First-principles data

Q: What does PBEsol+SOC give for ordered AlP0.25As0.75 (P-4m2)?
A: The orientationally averaged effective hole mass (harmonic average) is 0.282 m0.

Q: What does PBEsol give for MgZn3S2Te2 (R3m)?
A: The orientationally averaged effective hole mass (harmonic average) is 0.302 m0, the shear modulus (VRH average) is 20.30 GPa, the Hill-averaged Young's modulus is 54.11 GPa, the stiffness matrix element C11 is 86.77 GPa and the stiffness matrix element C12 is 35.72 GPa.

Task: estimate the mBEEF result for strontium chromate (I4_1/amd) (remark: doubtful).
Answer: orientationally averaged effective hole mass (harmonic average) 5.336 m0

Task: estimate the BEEF-vdW result for MgSiPSb (I2_12_12_1).
Answer: orientationally averaged effective hole mass (harmonic average) 0.286 m0, shear modulus (VRH average) 26.37 GPa, Hill-averaged Young's modulus 67.92 GPa, ν (Hill average) 0.288 and polycrystalline longitudinal elastic wave velocity vl 5.166 km s⁻¹

Task: estimate the r2SCAN result for InAlBAs3 (Cm).
Answer: orientationally averaged effective hole mass (harmonic average) 0.165 m0

Task: estimate the TASK result for barium hafnium sulfide (Cmmm).
Answer: orientationally averaged effective hole mass (harmonic average) 0.709 m0

Task: estimate the LDA result for the calcium magnesium selenide CaMgSe2 (Cmcm) (remark: doubtful).
Answer: orientationally averaged effective hole mass (harmonic average) 0.361 m0

Task: estimate the PBEsol result for Cd2Zn2STe3 (Pmm2).
Answer: orientationally averaged effective hole mass (harmonic average) 0.168 m0, shear modulus (VRH average) 18.95 GPa, Hill-averaged Young's modulus 50.46 GPa, ν (Hill average) 0.332 and polycrystalline longitudinal elastic wave velocity vl 3.657 km s⁻¹

Task: estimate the TASK result for Ga2Al2As3Sb (R3m).
Answer: orientationally averaged effective hole mass (harmonic average) 0.195 m0

Task: estimate the PBEsol result for the vanadium indium bismuth fluoride VInBiF6 (P3) (remark: doubtful: the gap is so narrow that the bands may be inverted).
Answer: orientationally averaged effective hole mass (harmonic average) 4.397 m0

Q: What does TASK give for K2RuO2Cl4 (I4/mmm) (remark: doubtful)?
A: The orientationally averaged effective hole mass (harmonic average) is 2.990 m0.

Task: estimate the r2SCAN result for CaH4S2Br2 (C2/m).
Answer: orientationally averaged effective hole mass (harmonic average) 1.291 m0

Task: estimate the PBEsol result for the cesium rubidium calcium iodide CsRbCaI4 (I4mm).
Answer: orientationally averaged effective hole mass (harmonic average) 1.550 m0

Q: What does TASK give for K3Ag3AsP (R3m)?
A: The orientationally averaged effective hole mass (harmonic average) is 0.656 m0.

Task: estimate the SCAN+rVV10 result for ordered Mg0.5Hg0.5S (Pmc2_1).
Answer: orientationally averaged effective hole mass (harmonic average) 0.539 m0

Q: What does r2SCAN give for RbIBr (C2/m) (remark: doubtful)?
A: The orientationally averaged effective hole mass (harmonic average) is 2.635 m0.